electron-impact ion-pair formation from gas-phase TaFCl4 giving TaFCl3⁺ and Cl⁻ | CCSD(T)//ωB97X-D3(BJ) (remark: not checked against measurements) | reaction threshold energy from thermochemistry at 0 K 7.52 eV
bond-breaking attack by aqueous H2O2, whose O–O bond stays intact, on the Al–O bond of the Al-silicate model cluster Al(OH)2(H2O)–OSi(OH)3, 1 M etchant, 3 more waters treated explicitly, bond from the metal to the incoming group forms first | LC-ωPBE-D3(BJ)/SMD//B3LYP-D4 (remark: this method missed its lab check; includes the metal's uptake of water; the metal may hold too few waters; forms with a further bridge, which can be much lower, were left out) | free energy of the H-transfer transition state TS3 relative to the isolated reactants at 25 °C 35.3 kJ mol⁻¹
wurtzite GaN (P6_3mc), Ge_{Ga}-N_{i} complex, M_tot = 1 μ_B at q = +1, M_tot = 0 μ_B at q = 0 | HISS (remark: such barriers missed their lab check, and real ones can be far lower) | classical electron capture barrier at charge +1 from the configuration coordinate diagram 0.58 eV | Marcus barrier height for electron trapping at the defect with charge +1 0.35 eV | Marcus barrier for hole capture in charge state 0 0.63 eV
Ge(110), with one H on each top Ge atom, etch step (*Ge)(*GeH)2GeCl + Cl(g) → (*GeH)2GeCl2 + *Ge• (Cl• breaking the Ge-Ge back bond), 1.36 nm² cell | RPBE//r2SCAN+rVV10 (remark: not checked against measurements; without the halogen atom's spin-orbit coupling) | reaction energy from the separated reactants to the product -1.44 eV
aqueous cleavage of the Si-Ge bond of SiH2-Ge on an edge of a ten-atom cage cut from silicon and capped with H, as on a (100) face, with Si elsewhere (a cluster model of SiGe) by water, direct mechanism in pure water, no adduct, 3 extra explicit H2O | ωB97M-V/C-PCM//B3LYP-D4 (remark: this method missed its lab check; ωB97M-V's barriers for Ge and SiGe are far above those from measured etch rates) | largest free energy barrier at 25 °C measured from the reactants or any preceding minimum 111.5 kJ mol⁻¹ | log10 of the reaction rate per bond in 1/s from the Eyring equation for pure water at 25 °C -6.7
oxygen vacancy near the SiO2/Ge(001) interface, 0.4 Å on the Ge side of interface 2, site bonded to 2 Ge atoms | DFT-HSE06 (remark: one site in one model; one charge is only metastable; this method missed its lab check; includes rebonding) | vertical CTL (-1 → 0) referenced to the Ge VBM -0.08 eV | lattice relaxation energy following the vertical -1 → 0 transition 1.91 eV | offset ΔQ of the potential energy minima in the configuration coordinate diagram, 0/-1 12.7 amu^½ Å
adsorbate-free RuO2(110), ordered monolayer of the carboxylic acid C7H6O2 (R-COOH → RCOO* + H*, R = phenyl, H* on a surface anion), surface density 5.1 molecules per nm², 2 in each cell | rev-vdW-DF2 (remark: not checked against measurements; r2SCAN+rVV10's magnetism here may be an artefact; not every molecule is bonded to the surface; protons moved, so the layer isn't quite the equation's product; without spin, though the layer may be magnetic) | monolayer formation energy per molecule from the uncoated substrate and the vapor (negative values favorable) -2.11 eV | monolayer formation energy per unit area from the uncoated surface and the gas (negative if favourable) -10.8 eV/nm²
boron segregated at the Ir(111)∥N-terminated wz-AlN(000-1) coincidence interface, area per solute 0.77 nm², supercell with 4:3 surface cells, rotation angle 30°, in-plane strains in AlN of 1% and 1% | RPBE (remark: the same calculation in r2SCAN missed its lab check; an idealized interface, with no sites tried inside the AlN; the fracture surfaces are metastable; includes a transfer of charge that parted faces wouldn't have) | Rice-Wang strengthening energy per solute atom (positive = strengthening, negative = embrittling), solute remaining on the AlN surface -2.84 eV
amorphous indium gallium zinc oxide with an atomic ratio of In:Ga:Zn = 1:3:2, O atom (neighbours Ga at 1.96 Å (which has 5 O), Zn at 2.04 Å (5 O), In at 2.11 Å (6 O), Ga at 2.16 Å (5 O)), defect-free, melt-quenched sample 8, broadened by 1 eV, energy scale aligned to the experimental peak of ZnO | LAK with a full core hole on r2SCAN geometries (remark: such values missed their lab check; a learned potential made the glass) | O K-edge absorption onset at a cross section of 0.25 Mb 531.73 eV | E_centroid (O K-edge XAS, 528–548 eV) 539.01 eV | oxygen K-edge absorption peak energy (1st of 4 peaks) 534.1 eV | E_peak (O K-edge XAS, 2nd of 4 peaks) 539.7 eV | O K-edge XAS peak energy E_peak (3rd of 4) 543.1 eV | O K-edge XAS peak position (4th of 4 peaks) 546.4 eV
gaseous Ir(acac), name: (acetylacetonato)iridium | binary-encounter-Bethe (BEB) theory on G0W0 levels//ωB97X-D3(BJ) (remark: not checked against measurements) | total electron-impact ionization cross section at the peak 25.6 Å² | position of the maximum in the electron ionisation cross-section 72 eV
thermal ALD of MoSi2 on Si-terminated hexagonal MoSi2(10-11) from MoI4, then SiCl4, then H2, doses: 10 Pa for 2 s then 100 Pa for 10 s then 100 Pa for 10 s, with 5 s purges | a mean-field microkinetic model on rev-vdW-DF2 (worse than guessing on published processes) (remark: this model missed its lab check; growth from the precursor alone may be false; saturation is unsure, as dense layers rebuild the surface; unlimited, CVD-like growth from an endless supply of gas, off the film's composition, with solid MoI2 favoured) | net areal density of Mo atoms added per cycle at 200 °C 7.4 atoms/nm² | net areal density of Si atoms added per cycle at 200 °C 0.00 atoms/nm² | net areal density of Mo atoms added per cycle at 300 °C 650 atoms/nm² | net areal density of Si atoms added per cycle at 300 °C 0.030 atoms/nm² | net areal density of Mo atoms added per cycle at 400 °C 17000 atoms/nm² | net areal density of Si atoms added per cycle at 400 °C 0.28 atoms/nm²
free-standing wz-ZnO(0001) (bulk space group P6_3mc, thickness of 6 cation layers), 2×2 cell, 1 O²⁻ added on the positive face and 1 O²⁻ removed from the negative face per 36 Å² cell | r2SCAN+rVV10 (remark: not checked against measurements; unsure, as the film's gap is nearly or fully closed in r2SCAN+rVV10) | surface formation energy (mean of both faces) 1.78 J/m² | energy above the bulk wurtzite phase (P63mc) 334.6 meV per cation | vacuum-level shift on going from the negatively to the positively polarised face 0.12 eV
ScAl7N8 (Cm), Au_{i}, ordered alloy | r2SCAN with HSE06 band edges (remark: a lower state may be missing; spin-orbit coupling matters here, and is left out; less sure for a partly filled d or f shell; a charge may not be stable; an unsure finite-size correction; the carriers may be the host's own; the host's gap may be too narrow) | (+3/+1) defect level above the top of the valence band 0.17 eV | (+3/+1) defect level below the bottom of the conduction band 5.17 eV
amorphous InGaZnO4, reaction Ga-O + CH3OH → Ga-OCH3 + H-O of one molecule with one Ga-O bond, at one 1.91 Å bond picked for a low transition state, with the attacked Ga bonded to 5 O, and the leaving O to 2 Ga and 1 In at angles of 104° and 105° to the bond | transition-state theory on r2SCAN+rVV10 (remark: not checked against measurements; a learned potential made the glass; other bonds change too; may be several orders of magnitude too high; the search is unsure in glasses with a metal; includes the molecule's move from another atom, where it may react more easily; rough, as the saddle's unstable mode wasn't resolved; no tunnelling or back reaction) | common logarithm of the rate constant in s⁻¹ at T = 25 °C, given a molecule neighboring the bond 10.5
bare zinc-blende ZnS(110), surface S atom (bonded to Zn, and to Si of the adsorbate; 1.8 Å above the adsorbate-free surface's top heavy atom) beside reacted SiCl4 (split into Cl3Si (on S and Zn) and Cl (on Zn)), coverage 0.82 per nm² | HSE06 ΔSCF on r2SCAN+rVV10 geometries (remark: its lab check passed, but had no case like this; other products may be lower) | EB(S 2p3/2) (adsorbate-free surface E_vac = 0, calibrated to one experimental line) 166.88 eV | S 2p3/2 binding energy shift relative to the substrate peak -0.17 eV
Si vacancy with added 2 H near the interface of HfO2/SiO2 on Si(001), depth 3.0 Å in the Si, upper (001) face against SiO2, interface 1 | TASK (remark: one site in one model; one charge is only metastable; the same calculation in HSE06 missed its lab check) | E(+1/0) − EV, with EV of Si -0.27 eV | E(-1/-2) − EV, with EV of Si 1.45 eV